Computed values

HSE06 with spin-orbit coupling gives AgI [No. 186] a minimum direct gap minus fundamental gap from HSE06 with spin-orbit coupling of 0.00 eV and a spin–orbit lowering of the HSE06 gap Eg of 0.33 eV. HSE06 with spin-orbit coupling gives Mg2PbAs2 [P63/mmc] a minimum direct gap minus fundamental gap from HSE06 with spin-orbit coupling of 0.52 eV and a spin–orbit lowering of the HSE06 gap Eg of 0.26 eV.